Calculated properties

Crystal; Case; Theory; Remark; Result
Si3N4/Si(001); "N atom (bonded to 3 Si at 1.73 to 1.74 Å; 2.8 Å from the defect's centre; 3.7 Å into the amorphous Si3N4 from the other interface) at an N vacancy (charge 0; spin moment 1 μB; 4.3 Å into the amorphous Si3N4 from the interface) in a stack"; r²SCAN ΔSCF on HSE06 geometries; "atoms' shifts narrowly missed their lab check; one small model of the interface; the mean of any spin-split line"; core-level N 1s binding-energy shift (relative to the same atom without the defect) 0.01 eV
amorphous Al2O3 with 7.2 OH per nm²; N atom (bonded to 2 C and Zr) of intact adsorbed ZrCp(NMe2)3, coverage 0.45 per nm²; HSE06 ΔSCF on r²SCAN+rVV10 geometries; "not checked against measurements; one small patch, and a learned potential made the glass; the surface is metastable, as it has a lower form; at best metastable, as a reacted form is lower; a bond of the surface opens"; core-level N 1s binding-energy shift (relative to N bonded to 2 C and Zr in gaseous ZrCp(NMe2)3, a mean over 3 such atoms) 0.66 eV
α-cristobalite SiO2(101) with 4.9 single silanols per nm²; "N atom (in C8H19HfN2; bonded to 2 C and Hf) of the adsorbed product of the step O-Hf(NEt2)3* → O-Hf(NEt2)(NEtCHMe)* + HNEt2 (earlier: Hf(NEt2)4 binds at O-H and loses NEt2 as HNEt2), coverage 0.61 per nm²"; PBEsol ΔSCF on r²SCAN+rVV10 geometries; "not checked against measurements; the product may have lower forms"; core-level N 1s binding-energy shift (relative to N bonded to 2 C and Hf in gaseous Hf(NEt2)4) -0.16 eV
hydroxylated monoclinic HfO2(-111), with 2.3 terminal OH and 2.3 bridging OH per nm²; "N atom (in C10H31N5Ta; bonded to 2 C and Ta; one of 4 alike) of reacted Ta(NMe2)5 (turned into C10H31N5Ta (with H from the slab, on Hf and O)), coverage 0.76 per nm²"; PBEsol ΔSCF on r²SCAN+rVV10 geometries; "not checked against measurements; other products may be lower"; core-level N 1s binding-energy shift (relative to N bonded to 2 C and Ta in gaseous Ta(NMe2)5, a mean over 5 such atoms) -0.61 eV
hydroxylated anatase TiO2(001), with 4.7 terminal OH per nm²; "N atom (bonded to 2 H and N, and to Ti of the surface; one of 2 alike) of intact adsorbed N2H4, coverage 0.78 per nm²"; r²SCAN ΔSCF on r²SCAN+rVV10 geometries; "not checked against measurements; the real surface's full reconstruction is left out"; "core-level N 1s binding-energy shift (relative to N bonded to 2 H and N in gaseous N2H4) 0.66 eV; initial-state part of the N 1s shift (relative to N bonded to 2 H and N in gaseous N2H4) 2.75 eV; final-state (screening) part of the N 1s shift (relative to N bonded to 2 H and N in gaseous N2H4) -2.09 eV"